Calculated properties

Ti$_{4}$Ni$_{3}$P$_{8}$ (space group P$\bar{4}$m2, tetragonal), -2.4% biaxial strain parallel to (001) | DFT (PBE) | density of states within about 0.4 eV of the Fermi level 0.458 states/eV per atom | energy relative to the unstrained cell 13.70 meV/atom | mean in-plane stress, positive in tension -6.333 GPa
Zr5TiN6 (space group Pmmm), -3% biaxial strain in the (001) plane, other dimensions held | DFT (PBEsol) | density of states within about 0.4 eV of the Fermi level 0.319 states/eV per atom | energy relative to the unstrained cell 45.61 meV/atom | mean in-plane stress, positive in tension -22.67 GPa
WFe (space group Cmmm, orthorhombic), uniaxial [001] strain of +2% | DFT (PBE) | density of states within about 0.4 eV of the Fermi level 0.769 states/eV per atom | largest spin moment on one atom 2.008 μB
Ga2Al2PN3 (space group Pmm2) | DFT-LDA | density of states within about 0.4 eV of the Fermi level 0.039 states/eV per atom
BiGaSe$_{2}$Te (space group P3m1, trigonal), pressurized to 1 GPa | MS2 | density of states within about 0.4 eV of the Fermi level 0.202 states/eV per atom
HfNb$_{2}$TiO$_{8}$ (space group Cmm2, orthorhombic) | DFT-LDA (remark: doubtful) | density of states within about 0.4 eV of the Fermi level 0.536 states/eV per atom
Nb$_{5}$N$_{6}$ (space group P6$_{3}$/mcm, hexagonal), -0.5% biaxial strain parallel to (10$\bar{1}$0) | DFT (PBE) | density of states within about 0.4 eV of the Fermi level 0.291 states/eV per atom | energy relative to the unstrained cell 1.037 meV/atom | mean in-plane stress, positive in tension -2.780 GPa
WMoTa$_{2}$S$_{8}$ (space group P3m1, trigonal), pressurized to 1 GPa | PBE+D3(BJ) (remark: doubtful) | density of states within about 0.4 eV of the Fermi level 0.316 states/eV per atom
Fe$_{4}$AsPCl$_{2}$ (space group P4mm, tetragonal), spin-paired calculation | PBE+D3(BJ) | density of states within about 0.4 eV of the Fermi level 0.791 states/eV per atom
IrCo (space group R-3m), -2.4% uniaxial strain along [0001] | DFT (PBE) | density of states within about 0.4 eV of the Fermi level 1.260 states/eV per atom | largest spin moment on one atom 1.431 μB
CoNi$_{3}$Cu$_{8}$ (space group Pm$\bar{3}$m, cubic), -3.6% biaxial strain parallel to (110), zero out-of-plane strain | DFT (PBE) | density of states within about 0.4 eV of the Fermi level 0.816 states/eV per atom | spin polarisation near the Fermi level -27.37 % | largest spin moment on one atom 1.442 μB | mean in-plane stress, positive in tension -10.12 GPa
GeWO$_{5}$ (space group Pmma, orthorhombic) | DFT-LDA (remark: doubtful) | density of states within about 0.4 eV of the Fermi level 0.169 states/eV per atom
NbPt2Ta3 (space group Pmc21) | DFT (PBE) | density of states within about 0.4 eV of the Fermi level 0.714 states/eV per atom
Ti2MoC2Si (space group P63mc) | PW91 | density of states within about 0.4 eV of the Fermi level 0.358 states/eV per atom
Ta$_{3}$AlC$_{2}$ (space group P6$_{3}$/mmc, hexagonal), +2% biaxial strain parallel to (0001) | DFT (PBEsol) | density of states within about 0.4 eV of the Fermi level 0.262 states/eV per atom | energy relative to the unstrained cell 15.17 meV/atom | mean in-plane stress, positive in tension 8.588 GPa
PbSi5Ge6 (space group Pmm2) | DFT (PBEsol) (remark: doubtful) | density of states within about 0.4 eV of the Fermi level 0.075 states/eV per atom